r²SCAN predicts that Ti3VMo (space group C2/m) has a ⟨V$_{Bader}$⟩(Ti) of 12.9 Å3, a ⟨V$_{Bader}$⟩(V) of 17.0 Å3 and a ⟨V$_{Bader}$⟩(Mo) of 24.8 Å3.
r²SCAN gives ZnGa12Al6 (space group R-3) a 3d-projected electron count per Zn site in the occupied bands of 9.9, an occupied Zn 3d band center relative to the Fermi level of -8.08 eV, a 4s-projected electron count per Ga site in the occupied bands of 1.2, an occupied Ga 4s band center relative to the Fermi level of -5.59 eV, a 4p-projected electron count per Ga site in the occupied bands of 1.9 and an occupied Ga 4p band center relative to the Fermi level of -4.19 eV.
r²SCAN predicts that Pd5Pt6Ga (space group Immm) has a 4d-projected electron count per Pd site in the occupied bands of 9.2, an occupied Pd 4d band center relative to the Fermi level of -2.82 eV, a 5d-projected electron count per Pt site in the occupied bands of 9.0, an occupied Pt 5d band center relative to the Fermi level of -3.15 eV, a 4s-projected electron count per Ga site in the occupied bands of 1.1 and an occupied Ga 4s band center relative to the Fermi level of -7.57 eV.
r²SCAN predicts that intermetallic ZnIn$_{2}$Ga$_{9}$ (space group P4/mmm) has a 4s-projected electron count per Ga site in the occupied bands of 1.2, an occupied Ga 4s band center relative to the Fermi level of -5.63 eV, a 4p-projected electron count per Ga site in the occupied bands of 2.0 and an occupied Ga 4p band center relative to the Fermi level of -4.05 eV.
HSE predicts that CsTiS$_{2}$ (cesium titanium sulfide) (space group Ama2) has a theoretical minimum direct band gap of 2.02 eV.
r²SCAN gives intermetallic CaAu$_{4}$Zn$_{2}$Ga (space group R$\bar{3}$m) a volume-normalized absorption cross section of a small nanosphere in water (400–700 nm) of 13 μm²/μm³ and a volume-normalized absorption cross section of a small nanosphere in water (700–1350 nm) of 3.1 μm²/μm³.
r2SCAN+rVV10 predicts that C$_{6}$H$_{9}$NO$_{6}$ (space group Cc) has a m$_{h}$ at 2° to the (100) plane normal of 16 m₀, a hole effective mass at 2° from the c axis of 33 m₀ and a b-axis hole mass m$_{h}$,b of 41 m₀.
r²SCAN gives K2U2O7 (space group P21/c) a 3p-projected electron count per K site in the occupied bands of 6.0, an occupied K 3p band center relative to the valence band maximum of -11.65 eV, a 6d-projected electron count per U site in the occupied bands of 1.7, an occupied U 6d band center relative to the valence band maximum of -3.40 eV, a 5f-projected electron count per U site in the occupied bands of 2.5 and an occupied U 5f band center relative to the valence band maximum of -2.02 eV.
r²SCAN gives MnV$_{3}$S$_{6}$ (manganese vanadium sulfide) (space group P6$_{3}$22) a logarithmic derivative of the magnetic moment with respect to volume of 1.68 and a bulk modulus −V(∂P/∂V) of 57.3 GPa.
r²SCAN gives intermetallic Ni$_{3}$Pd$_{2}$ (space group R$\bar{3}$m) a logarithmic derivative of the magnetic moment with respect to volume of 0.69 and a bulk modulus −V(∂P/∂V) of 186 GPa.
r²SCAN gives NaPb$_{2}$RhO$_{6}$ (sodium lead rhodium oxide) (space group R3) an unscreened plasma frequency of 1.23 eV, a root-mean-square Fermi velocity of 1.72 ×10⁵ m/s, a resistivity–mean free path product (ρλ) of 78.5 ×10⁻¹⁶ Ω m², a min. plasma freq. of 1.22 eV, a largest intraband plasma frequency of 1.27 eV and a ρλ product along the best axis of 75.5 ×10⁻¹⁶ Ω m².
r²SCAN predicts that intermetallic SrAu$_{4}$Ga$_{4}$ (space group P4$_{2}$/nmc) has a DOS at the Fermi level of 0.36 per eV per atom.
r2SCAN+U+rVV10 gives K$_{6}$V$_{3}$Cl$_{14}$ (potassium vanadium chloride) (space group P3) a shortest V–Cl distance of 2.23 Å and a shortest K–Cl distance of 2.98 Å.
r²SCAN gives ScTiCu4ZnAl (space group P4/mmm) a ⟨V$_{Bader}$⟩(Sc) of 10.3 Å3, a ⟨V$_{Bader}$⟩(Ti) of 10.2 Å3, a ⟨V$_{Bader}$⟩(Cu) of 16.2 Å3, a ⟨V$_{Bader}$⟩(Zn) of 13.5 Å3 and a ⟨V$_{Bader}$⟩(Al) of 11.6 Å3.
r²SCAN predicts that Ti4RhC2S (space group P-6m2) has a wavelength of the dip in R(λ) of 440 nm and a reflectivity at the dip wavelength of 44 %.
r²SCAN gives La(CO$_{3}$)(OH) (space group P2$_{1}$2$_{1}$2$_{1}$) a 5d-projected electron count per La site in the occupied bands of 1.1, an occupied La 5d band center relative to the valence band maximum of -2.75 eV, a 4f-projected electron count per La site in the occupied bands of 0.2, an occupied La 4f band center relative to the valence band maximum of -1.49 eV, a 1s-projected electron count per H site in the occupied bands of 0.3 and an occupied H 1s band center relative to the valence band maximum of -4.24 eV.